Computed values

According to r2SCAN, MgNiSn3 (space group Cmmm, #65) has a Re ε_r at 633 nm wavelength of -6.1 and an imaginary permittivity ε″ at 633 nm of 24.
At the r2SCAN level, Rh8Al (space group I4/mmm, #139) shows a Re ε_r at 633 nm wavelength of -25 and an imaginary permittivity ε″ at 633 nm of 28.
According to r2SCAN, Mn7GaN2 (space group P4/mmm) has a Re ε_r at 633 nm wavelength of 4.3 and an imaginary permittivity ε″ at 633 nm of 17.
According to r2SCAN, La2Ni2Sb (space group P4/mbm, #127) has a Re ε_r at 633 nm wavelength of 0.33 and an imaginary permittivity ε″ at 633 nm of 20.
At the r2SCAN level, VMo (space group Cmmm, #65) shows a Re ε_r at 633 nm wavelength of -2.9 and an imaginary permittivity ε″ at 633 nm of 27.
According to r2SCAN, La2Pd5Zn4 (space group Fmmm, #69) has a Re ε_r at 633 nm wavelength of -3.0 and an imaginary permittivity ε″ at 633 nm of 13.
At the r2SCAN level, FePt5Cu2 (space group I4/mmm, #139) shows a Re ε_r at 633 nm wavelength of -12 and an imaginary permittivity ε″ at 633 nm of 31.
According to r2SCAN, La2FeZnC (space group P4/mmm, #123) has a Re ε_r at 633 nm wavelength of -1.7 and an imaginary permittivity ε″ at 633 nm of 17.
At the r2SCAN level, La4Ni5Cu2 (space group P2/m, #10) shows a Re ε_r at 633 nm wavelength of 3.0 and an imaginary permittivity ε″ at 633 nm of 21.
At the r2SCAN level, HfMnRuPt (space group F-43m, #216) shows a Re ε_r at 633 nm wavelength of 4.0 and an imaginary permittivity ε″ at 633 nm of 18.
According to r2SCAN, Sr2CuAu3Sn4 (space group P-4m2, #115) has a Re ε_r at 633 nm wavelength of -3.3 and an imaginary permittivity ε″ at 633 nm of 10.
At the r2SCAN level, Ti10Sb6P (space group P-31m, #162) shows a Re ε_r at 633 nm wavelength of 0.65 and an imaginary permittivity ε″ at 633 nm of 16.
At the r2SCAN level, Sc3Rh3GeAs2 (space group P-62m, #189) shows a Re ε_r at 633 nm wavelength of 7.5 and an imaginary permittivity ε″ at 633 nm of 14.
At the r2SCAN+rVV10 level, Te3Se (space group P4/mmm, #123) shows a Re ε_r at 633 nm wavelength of -34 and an imaginary permittivity ε″ at 633 nm of 3.1.
According to r2SCAN, CsAu3Si (space group C2/m) has a Re ε_r at 633 nm wavelength of 3.6 and an imaginary permittivity ε″ at 633 nm of 8.5.
According to r2SCAN, U2PH2S (space group P-3m1, #164) has a Re ε_r at 633 nm wavelength of 7.6 and an imaginary permittivity ε″ at 633 nm of 3.4.
At the r2SCAN level, TaNbMo (space group Fmm2, #42) shows a Re ε_r at 633 nm wavelength of -3.5 and an imaginary permittivity ε″ at 633 nm of 23.
According to r2SCAN, ScCo3Si2 (space group P6/mmm, #191) has a Re ε_r at 633 nm wavelength of -2.2 and an imaginary permittivity ε″ at 633 nm of 12.
According to r2SCAN, RhAl7 (space group Fm-3m, #225) has a Re ε_r at 633 nm wavelength of -16 and an imaginary permittivity ε″ at 633 nm of 28.
According to r2SCAN, Cs2In7Bi (space group P-4m2, #115) has a Re ε_r at 633 nm wavelength of -2.9 and an imaginary permittivity ε″ at 633 nm of 20.
According to r2SCAN+rVV10, Ca2YTe3 (space group Immm, #71) has a Re ε_r at 633 nm wavelength of 4.1 and an imaginary permittivity ε″ at 633 nm of 0.83.
According to r2SCAN+rVV10, Ga5P3Te3 (space group Pmm2, #25) has a Re ε_r at 633 nm wavelength of 15 and an imaginary permittivity ε″ at 633 nm of 2.1.
At the r2SCAN level, AgAu4 (space group I4/m, #87) shows a Re ε_r at 633 nm wavelength of -13 and an imaginary permittivity ε″ at 633 nm of 2.1.
At the r2SCAN level, Pd2PtIn (space group Pmmn) shows a Re ε_r at 633 nm wavelength of -7.8 and an imaginary permittivity ε″ at 633 nm of 18.
According to r2SCAN, BaRhZnGa (space group R3m, #160) has a Re ε_r at 633 nm wavelength of -3.3 and an imaginary permittivity ε″ at 633 nm of 11.
According to r2SCAN, VFeRuSi (space group F-43m, #216) has a Re ε_r at 633 nm wavelength of 12 and an imaginary permittivity ε″ at 633 nm of 28.
At the r2SCAN level, Zr3NbC4 (space group Cmmm, #65) shows a Re ε_r at 633 nm wavelength of 11 and an imaginary permittivity ε″ at 633 nm of 12.
According to r2SCAN, Y5Pd4Ag (space group P4/mmm) has a Re ε_r at 633 nm wavelength of -5.4 and an imaginary permittivity ε″ at 633 nm of 7.6.
At the r2SCAN level, YScNiCu (space group Amm2, #38) shows a Re ε_r at 633 nm wavelength of -5.5 and an imaginary permittivity ε″ at 633 nm of 17.
According to r2SCAN, MgAu2Zn (space group I-4m2, #119) has a Re ε_r at 633 nm wavelength of -19 and an imaginary permittivity ε″ at 633 nm of 19.
According to r2SCAN, Sc5Ni2Ga5 (space group C2/m, #12) has a Re ε_r at 633 nm wavelength of 4.0 and an imaginary permittivity ε″ at 633 nm of 19.
According to r2SCAN, CaIrZn11 (space group C2/m, #12) has a Re ε_r at 633 nm wavelength of -12 and an imaginary permittivity ε″ at 633 nm of 20.